[HSE06 hybrid DFT] hexagonal niobium diboride: density of states within about 0.4 eV of the Fermi energy = 0.298 states/eV per atom
[r2SCAN+SOC] tetragonal Hf2Si (dihafnium silicide) (No. 140), Pt_Hf center, 1 out of 16: density of states within about 0.4 eV of the Fermi energy = 0.513 states/eV per atom
[HSE06 hybrid DFT] Hf2Zr2NbN5 (C2): density of states within about 0.4 eV of the Fermi energy = 0.296 states/eV per atom
[HSE06 hybrid DFT] A15 Ta3Au (No. 223), vanadium substituting for gold, 1 out of 8: density of states within about 0.4 eV of the Fermi energy = 0.773 states/eV per atom